Q: What does r2SCAN meta-GGA give for Ga$_6$Ir$_5$Rh (#65)?
A: The formation energy per atom is -0.48 eV/atom.

Task: estimate the r2SCAN meta-GGA result for NiPd$_2$Pt$_3$ (#15).
Answer: formation energy per atom -0.05 eV/atom

Q: What does r2SCAN+rVV10 give for Se$_6$Si$_2$Sn (#15)?
A: The formation energy per atom is -0.42 eV/atom.

Q: What does r2SCAN meta-GGA give for AgGaLa$_4$ (#124)?
A: The formation energy per atom is -0.28 eV/atom.

Q: What does r2SCAN meta-GGA give for In$_4$Rh$_4$Y$_3$ (#71)?
A: The formation energy per atom is -0.69 eV/atom.

Task: estimate the r2SCAN+rVV10 result for BrITh (#11).
Answer: formation energy per atom -1.43 eV/atom

Q: What does r2SCAN meta-GGA give for BaCr5Se8 (C2/m)?
A: The formation energy per atom is -1.04 eV/atom.

Q: What does r2SCAN meta-GGA give for KAgGaF6 (C2)?
A: The formation energy per atom is -2.42 eV/atom.

Task: estimate the r2SCAN meta-GGA result for Ga$_2$PdPt$_2$Sr (#164).
Answer: formation energy per atom -0.85 eV/atom

Task: estimate the r2SCAN meta-GGA result for PdRu$_2$Sc$_4$Zn (#166).
Answer: formation energy per atom -0.66 eV/atom

Task: estimate the r2SCAN meta-GGA result for Ag$_6$InZn$_6$ (#191).
Answer: formation energy per atom -0.02 eV/atom

Task: estimate the r2SCAN meta-GGA result for IrLa$_2$Mg$_4$Pd (#38).
Answer: formation energy per atom -0.52 eV/atom

Task: estimate the r2SCAN meta-GGA result for Ni$_4$Rh$_3$ (#12).
Answer: formation energy per atom 0.02 eV/atom

Q: What does r2SCAN+rVV10 give for BiSc$_5$Te$_4$ (#71)?
A: The formation energy per atom is -1.21 eV/atom.

Task: estimate the r2SCAN meta-GGA result for AlNi (#148).
Answer: formation energy per atom -0.63 eV/atom
Measurements on AlNi (β′, Pm-3m) find a formation enthalpy of -118 kJ/mol (298 K).

Task: estimate the r2SCAN meta-GGA result for BLa$_2$Ni$_6$ (#166).
Answer: formation energy per atom -0.19 eV/atom

Task: estimate the r2SCAN meta-GGA result for In$_8$Ir$_4$Sr (#139).
Answer: formation energy per atom -0.27 eV/atom

Q: What does r2SCAN meta-GGA give for CoFe$_7$ (#10)?
A: The formation energy per atom is -0.05 eV/atom.

Task: estimate the r2SCAN meta-GGA result for NaO4SiSm (Pnma, #62).
Answer: formation energy per atom -3.17 eV/atom

Q: What does r2SCAN+rVV10 give for EuI$_4$Pb (#12)?
A: The formation energy per atom is -1.29 eV/atom.

Q: What does r2SCAN+rVV10 give for AsBaBiPt (#63)?
A: The formation energy per atom is -0.85 eV/atom.

Task: estimate the r2SCAN meta-GGA result for CN$_2$Nd$_2$S$_2$ (#12).
Answer: formation energy per atom -1.62 eV/atom

Q: What does r2SCAN+U give for K$_2$MnO$_{12}$U$_3$ (#166)?
A: The formation energy per atom is -2.77 eV/atom.

Q: What does r2SCAN meta-GGA give for ScMgZrAg (P4mm)?
A: The formation energy per atom is -0.11 eV/atom.